Simulation summary

- aqueous cleavage of the Ge-Ge bond of Ge(OH)2-Ge on an edge of a ten-atom cage cut from germanium and capped with H, as on a (100) face (a cluster model of germanium) by HF, 3 extra explicit H2O, [etchant] = 1 M, associative pathway: B3LYP-D4/C-PCM (remark: this method missed its lab check; ωB97M-V's barriers for Ge and SiGe are far above those from measured etch rates) Gibbs free energy increase at 25 °C between the two points that define the ωB97M-V barrier 128.7 kJ/mol